Q: What does RPBE give for Al hopping along the Ir/TiN coincidence interface (Ir(111) ∥ TiN(111), Ti-terminated) (16:13 surface unit cells, twist angle 13.9°, in-plane strain in TiN of 0.8% and 0.8%) (remark: the same calculation in r2SCAN missed its lab check; an idealized interface; metastable, as the host can rebuild around the defect)?
A: The vacancy-mediated migration barrier of substitutional Al on Ir sites along [-101], as an Al–vacancy pair is 2.45 eV and the vacancy-mediated migration barrier of substitutional Al on Ir sites along [1-21], as an Al–vacancy pair is 2.45 eV.